DFT results

A (11-20) slab of CuInSSe [#156] (film 6.0 angstroms in thickness) was studied in DFT-PBE, where its E<sub>vac</sub> − E<sub>CBM</sub> equals 4.63 eV.
A (100) slab of Ge<sub>3</sub>Si [#12] (H-terminated 13.0 Å slab) was studied in HSE06@PBE, where its E<sub>vac</sub> − E<sub>CBM</sub> equals 3.38 eV.
Within DFT-PBE, the (11-20) surface of Cd3S2Se [P3m1] (4.3 Å film) is found to have an E<sub>vac</sub> − E<sub>CBM</sub> of 3.89 eV.
Within PBE0@PBE, a 2D sheet of Hf<sub>3</sub>ZrSe<sub>8</sub> [#12] (2-layer) is found to have an E<sub>vac</sub> − E<sub>CBM</sub> of 4.39 eV.
A (11-20) slab of ferroelectric lithium niobate [#161] (film 5.1 angstroms in thickness) was studied in DFT (LDA), where its E<sub>vac</sub> − E<sub>CBM</sub> equals 3.38 eV. In experiments on LiNbO3 (R3c), the electron affinity is 1.5 eV.
The (110) surface of beta-Zn2V2O7 [C2/m] (10.1 Å film) was studied in DFT-PBEsol, where its E<sub>vac</sub> − E<sub>CBM</sub> equals 5.26 eV.
Within DFT (LDA), a (11-20) slab of SnSi<sub>3</sub> [#156] (H-terminated 8.1 Å slab) is found to have an E<sub>vac</sub> − E<sub>CBM</sub> of 3.38 eV.
Within DFT (LDA), a 2D sheet of HfTiS<sub>4</sub> [#10] (3-layer) is found to have an E<sub>vac</sub> − E<sub>CBM</sub> of 6.01 eV.
Within HSE06@PBE, a (010) slab of YTlBr<sub>4</sub> [#65] (film 15.7 angstroms in thickness) is found to have an E<sub>vac</sub> − E<sub>CBM</sub> of 2.98 eV.
A (0001) slab of hexagonal germanium dioxide (film 7.5 angstroms in thickness) was studied in DFT-HSE06, where its E<sub>vac</sub> − E<sub>CBM</sub> equals 4.84 eV.
A (001) slab of GeSi<sub>3</sub> [#12] (H-terminated 13.4 Å slab) was studied in DFT-PBE, where its E<sub>vac</sub> − E<sub>CBM</sub> equals 3.74 eV.
A sheet of Pb4Se3S was studied in DFT-PBEsol, where its E<sub>vac</sub> − E<sub>CBM</sub> equals 3.19 eV.
Within PBEsol+D3(BJ), a (100) slab of KCuS<sub>2</sub> [#63] (film 13.5 angstroms in thickness) is found to have an E<sub>vac</sub> − E<sub>CBM</sub> of 4.36 eV.
A (100) slab of RbAuI<sub>3</sub> [#12] (film 17.6 angstroms in thickness) was studied in HSE06@PBE, where its E<sub>vac</sub> − E<sub>CBM</sub> equals 4.43 eV.
Within PBE+D4, a (10-10) slab of 2H-silicon carbide [#186] (H-terminated 8.0 Å slab) is found to have an E<sub>vac</sub> − E<sub>CBM</sub> of 2.04 eV.
A (010) slab of NaNO<sub>2</sub> (sodium nitrite) [#44] (film 8.1 angstroms in thickness) was studied in DFT-PBEsol, where its E<sub>vac</sub> − E<sub>CBM</sub> equals 4.43 eV.